First-principles data

| Crystal | Space group | System | experiment | Method | Remark | Result |
|---|---|---|---|---|---|---|
| HfMoN2 | P-6m2 | - | - | GGA-PBEsol | - | atomic volume 10.6 Å^3/atom |
| Heusler TiRu2Al | Fm-3m | (110) face, slab thickness = 4.3 Å | - | GGA-PBEsol | - | ⟨d_NN⟩ 2.471 Å; height difference between the highest and lowest nuclei in the film 2.248 Å; shortest interatomic distance 2.436 Å |
| YScO3 | R3c | (11-20) surface, 8.3 Å film | - | GGA-PBEsol | - | E_vac − E_CBM 2.31 eV |
| BCT-ZnO | - | (100) face, slab thickness = 11.1 Å | ZnO (P63mc): electron affinity 4.5 eV | PBE0@PBE | - | E_vac − E_CBM 3.98 eV |
| tetragonal Fe2As | P4/nmm | neutral As-on-Fe antisite (9-fold site), 24-atom cell | - | GGA-PBE | - | near-Fermi-level density of states (DOS, window half-width ≈ 0.4 eV) 0.954 states/eV per atom; electron spin polarization in an energy window around E_F -42.73 %; total spin magnetic moment of the cell 22.28 μ_B; largest local magnetic moment (spin contribution) 2.545 μ_B |
| Mg2Pt3O8 (magnesium platinum oxide) | R-3m | - | - | GGA-PBEsol | - | m_e* 0.88 m₀ |
| NbTe4 (niobium telluride) | P4/mcc | - | - | r2SCAN meta-GGA | - | bulk modulus B_0 39 GPa |
| P | - | Sb substituting for P in a sheet, 1 in 32 | - | WC | doubtful | E_vac − E_CBM 4.23 eV |
| Li4Si3GeO10 | P1 | - | - | SevenNet-0+D3(BJ) (machine-learned potential) | - | bulk modulus B_0 74 GPa |
| CoFe | Cmmm | (010) surface, 16.2 Å film | - | GGA-PBE | - | magnetic moment per atom 2.23 μ_B/atom |
| Li3Ag3Cl5Br | P3m1 | neutral Ag vacancy (site 2 of 3), cell size N_atoms = 36 | - | HSE06 hybrid DFT | - | computed maximum bandgap in the neighbourhood of the Fermi energy 2.878 eV; computed energy gap between occupied and unoccupied states 0.000 eV; total spin magnetic moment of the cell 1 μ_B; largest local magnetic moment (spin contribution) 0.080 μ_B |
| MgAl4 intermetallic | P-1 | (010) face, slab thickness = 14.1 Å | - | GGA-PBEsol | - | E_surf 0.99 J m-2 |
| Ti2InN3 (titanium indium nitride) | P-3m1 | (10-10) face, slab thickness = 10.6 Å | - | GGA-PBEsol | - | ⟨d_NN⟩ 1.986 Å; height difference between the highest and lowest nuclei in the film 10.16 Å; shortest interatomic distance 1.794 Å |
| BiSb3S3Te3 | Cm | nanosheet, layer count 1 | - | PBE+D3(BJ) | doubtful | ionization potential (IP) 4.90 eV |
| PbCd4S5 | C2/m | (010) surface, 5.8 Å film | - | r2SCAN meta-GGA | - | ⟨d_NN⟩ 2.662 Å; height difference between the highest and lowest nuclei in the film 4.059 Å; shortest interatomic distance 2.594 Å |
| Ba2LaCu2TlO7 | Pmm2 | neutral Cu vacancy, vs. pure elements, 26 atoms/cell | - | GGA-PBEsol | - | E_f 1.70 eV |
| FeNi2Ge (iron nickel germanide) | P4/mmm | Bi incorporated on the Ge sublattice, 12.5% Bi-doped | - | r²SCAN+rVV10 | not the ground state | near-Fermi-level density of states (DOS, window half-width ≈ 0.4 eV) 0.625 states/eV per atom; electron spin polarization in an energy window around E_F -24.41 %; total spin magnetic moment of the cell 26.06 μ_B; largest local magnetic moment (spin contribution) 2.746 μ_B |
| TaCo2Al intermetallic | P4/mmm | Cu incorporated on the Co sublattice, 6.25% Cu-doped | - | GGA-PBEsol | - | near-Fermi-level density of states (DOS, window half-width ≈ 0.4 eV) 0.708 states/eV per atom |
| zinc-blende CuCl | F-43m | (110) face, slab thickness = 5.6 Å | - | GGA-PBEsol | - | E_vac − E_CBM 3.92 eV |
| CoNi3 intermetallic | I4/mmm | - | - | PET-OMat-S (machine-learned potential) | - | atomic volume 10.8 Å^3/atom |
| W4Ta3Mo | Pm | - | - | PET-OMat-S (machine-learned potential) | - | atomic volume 17.2 Å^3/atom |
| Al3PAs2 | P3m1 | (11-20) face, slab thickness = 9.9 Å | - | GGA-PBE | - | E_surf 0.75 J m-2 |
| MoRu intermetallic | P-6m2 | Fe incorporated on the Ru sublattice, substitution level 1/18 | - | GGA-PBE | - | ΔE_sub 0.51 eV |
| CoNiCu intermetallic | Imm2 | - | - | EAM (force field) | - | atomic volume 11.3 Å^3/atom |